Simulation summary

With DFT (PBEsol), we obtain for the Al(Pt) defect (next to 12 Pt) in PdPt7 [Fm-3m, cubic] (1 out of 28) a density of states within about 0.4 eV of the Fermi level of 1.370 states/eV per atom. With r2SCAN+SOC, we obtain for the Ga(Si) defect in C4SiTaZr2 [P3m1, trigonal] (1 out of 4) a density of states within about 0.4 eV of the Fermi level of 0.284 states/eV per atom. Calculations on the V(Nb)^0 defect in ordered Ta1.5Nb1.5Pt [R32, rhombohedral] (32-atom supercell) with HISS yield a density of states within about 0.4 eV of the Fermi level of 0.618 states/eV per atom. With DFT (r2SCAN), we obtain for Ag8Al7Sn [C2/m, monoclinic] (short dopant–dopant distance) a density of states within about 0.4 eV of the Fermi level of 0.277 states/eV per atom. With DFT (PBEsol), we obtain for the Al(Hf)^0 defect (site 1 of 2) in AlC2Hf4Te [P-6m2, hexagonal] (32-atom supercell) a density of states within about 0.4 eV of the Fermi level of 0.295 states/eV per atom. Calculations on the S(O) defect in AlO6Sr2Zr [I4/mmm, tetragonal] (1 out of 18) with hybrid DFT (HSE06) yield a density of states within about 0.4 eV of the Fermi level of 0.349 states/eV per atom. With rev-vdW-DF2, we obtain for Al5Co2Ni2Pt [P4mm, tetragonal] a density of states within about 0.4 eV of the Fermi level of 0.471 states/eV per atom. Calculations on the Pb(In) defect in InZr5 [P-62m, hexagonal] (1 out of 6) with DFT (r2SCAN) yield a density of states within about 0.4 eV of the Fermi level of 0.928 states/eV per atom. With hybrid DFT (HSE06), we obtain for L10 IrNb a density of states within about 0.4 eV of the Fermi level of 0.653 states/eV per atom. With AM05, we obtain for the V(Pt)^0 defect in Ir3Pt [P4/mmm, tetragonal] (48-atom supercell) a density of states within about 0.4 eV of the Fermi level of 1.078 states/eV per atom. Calculations on Nb5RhTa2 [I4/mmm, tetragonal] with DFT (LDA) yield a density of states within about 0.4 eV of the Fermi level of 0.852 states/eV per atom. With DFT (r2SCAN), we obtain for Ba5Sn2Bi [I4/mcm] a density of states within about 0.4 eV of the Fermi level of 0.449 states/eV per atom. With DFT (LDA), we obtain for Ga substituting for Ge in CuTiGe [I4/mmm] (1 in 18) a density of states within about 0.4 eV of the Fermi level of 0.459 states/eV per atom. Calculations on NbMo3Se6Te2 [P3m1] with DFT (r2SCAN) yield a density of states within about 0.4 eV of the Fermi level of 0.251 states/eV per atom. With DFT (r2SCAN), we obtain for Nb substituting for Zr (8-fold site) in Zr5Ge4 [P63/mcm] (1 in 20) a density of states within about 0.4 eV of the Fermi level of 0.434 states/eV per atom. Calculations on Ga substituting for Zn in Zn2SbNi3O8 [R-3m] (1 in 4) with r2SCAN+rVV10 (remark: not the ground state) yield a density of states within about 0.4 eV of the Fermi level of 0.204 states/eV per atom, a spin polarisation near the Fermi level of 70.32 %, a net spin moment of the cell of 11 μB and a largest spin moment on one atom of 1.572 μB.